DFT results

At the PET-OMat-S+D3(BJ) (machine-learned potential) level, InBAlN3 in P21 shows an enthalpy of formation of -0.81 eV per atom.
At the DFT (PBEsol) level, TiWGe in P-62m shows an enthalpy of formation of -0.31 eV per atom.
According to MS2, zinc-blende GeSi in F-43m (remark: doubtful: it includes the strain energy of another functional's geometry) has an enthalpy of formation of 0.05 eV per atom.
At the DFT (PBEsol) level, SeTe2Y4 in R-3m shows an enthalpy of formation of -1.28 eV per atom.
According to r2SCAN meta-GGA, Ru9Rh in P-6m2 has an enthalpy of formation of 0.00 eV per atom.
At the r2SCAN meta-GGA level, Ge2PbSn in Cm shows an enthalpy of formation of 0.16 eV per atom.
At the r2SCAN meta-GGA level, Ag2AuIn in P-6m2 shows an enthalpy of formation of 0.00 eV per atom.
According to AM05, BiAlO3 in Imma (remark: doubtful: it includes the strain energy of another functional's geometry) has an enthalpy of formation of -2.10 eV per atom.
According to DFT (PBE), Pb3ZrHf2O9 in Cm (remark: doubtful: it includes the strain energy of another functional's geometry) has an enthalpy of formation of -2.64 eV per atom.
According to revTPSS, GePdPt3Si3 in Pm (remark: doubtful: it includes the strain energy of another functional's geometry) has an enthalpy of formation of -0.64 eV per atom.
At the PBE+U level, Cr2F5O in C2 shows an enthalpy of formation of -2.73 eV per atom.
According to r2SCAN meta-GGA, HfO8Ti3 in C2/m (remark: doubtful: it includes the strain energy of another functional's geometry) has an enthalpy of formation of -3.48 eV per atom.
According to BLYP, AlGeSr in P-6m2 (remark: doubtful: it includes the strain energy of another functional's geometry) has an enthalpy of formation of -0.52 eV per atom.
According to DFT (PBE), Al3Co2Rh in P4/mmm has an enthalpy of formation of -0.75 eV per atom.
At the BLYP level, InAgO in Cmme (remark: doubtful: it relaxed to a cell whose proportions differ from the given one's by over 8%) shows an enthalpy of formation of -0.47 eV per atom.
According to DFT (PBE), ZrNb5N6 in Cmmm has an enthalpy of formation of -1.12 eV per atom.
At the DFT (PBEsol) level, Mg4Te3Se in P-43m shows an enthalpy of formation of -0.91 eV per atom.
At the DFT (PBEsol) level, Ta2O5 in P-1 shows an enthalpy of formation of -2.85 eV per atom. Experimentally, Ta2O5 (β, orthorhombic) has a formation enthalpy of -3.0313 eV/atom.
At the DFT-LDA level, Si5Sn7 in P3m1 (remark: doubtful: it includes the strain energy of another functional's geometry) shows an enthalpy of formation of 0.20 eV per atom.
At the PET-OMat-S (machine-learned potential) level, C2NbY in R-3m shows an enthalpy of formation of -0.46 eV per atom.
At the DFT (PBE) level, Li3Se2Tl in Cmme (remark: doubtful: it includes the strain energy of another functional's geometry) shows an enthalpy of formation of -0.73 eV per atom.
At the DFT (PBE) level, TiTaW2 in Cmm2 shows an enthalpy of formation of 0.01 eV per atom.
According to MACE-MPA-0 (machine-learned potential), AlIn3N6Sc2 in Cm has an enthalpy of formation of -0.65 eV per atom.
At the MS2 level, Bi2TiMoO8 in C2 (remark: doubtful: it includes the strain energy of another functional's geometry) shows an enthalpy of formation of -1.93 eV per atom.
According to PET-OMAD-S (machine-learned potential), BGaInSb3 in P3m1 has an enthalpy of formation of 0.25 eV per atom.
At the DFT (PBE) level, Al3InN4 in P3m1 shows an enthalpy of formation of -0.94 eV per atom.
At the optB86b-vdW level, GaPb in R-3m (remark: doubtful: it includes the strain energy of another functional's geometry) shows an enthalpy of formation of 0.10 eV per atom.
According to DFT-LDA, Al2AsP in Pmn2_1 has an enthalpy of formation of -0.53 eV per atom.
According to DFT (PBEsol), BrCl5CsGa2Rb in Imm2 has an enthalpy of formation of -1.42 eV per atom.
At the DFT (PBEsol) level, Mg4O8PbSi in F-43m shows an enthalpy of formation of -2.40 eV per atom.
At the DFT (PBEsol) level, AsBInP in Ima2 shows an enthalpy of formation of 0.13 eV per atom.
According to PET-OMAD-S (machine-learned potential), B2SbSc6Sn in P4/mmm has an enthalpy of formation of -0.67 eV per atom.